formula	space group	system	functional	result
Pb2ZrSnO6	I4/m	at 8 GPa	HSE06@PBE	calculated E_g^dir 3.434 eV
WZrN₂	P-3m1	-	WC	near-Fermi-level density of states (DOS, window half-width ≈ 0.2 eV) 0.291 states/eV per atom
InScY₂N₄	R3m	-	DFT-PBEsol	a-axis lattice constant 3.352 angstrom; cell parameter along the c axis 32.23 angstrom; mass density 6.252 g/cm^3; mean nearest-neighbour distance 2.334 angstrom; shortest Sc–neighbor distance in the first coordination shell 2.264 angstrom; longest Sc bond length in the first coordination shell 2.328 angstrom
AgNbZrLi	Pmm2	-	DFT-PBE	mass density 6.781 g/cm^3; mean nearest-neighbour distance 2.693 angstrom; a-axis lattice constant 2.772 angstrom; lattice parameter b 4.458 angstrom; cell parameter along the c axis 11.85 angstrom; mean Ag-site bond distance (CN = 11) 2.932 angstrom